## SrV4O10 (space group P-1)
r2SCAN+rVV10 results
bulk modulus K: 103 GPa

## SnTa<sub>2</sub> (space group I4/mmm, no. 139)
r2SCAN meta-GGA results
bulk modulus K: 178 GPa

## Ni4Al3Si (space group R3)
r2SCAN meta-GGA results
bulk modulus K: 180 GPa

## AlBiTeO<sub>6</sub> (space group P312, no. 149)
DFT (PBEsol) results
bulk modulus K: 148 GPa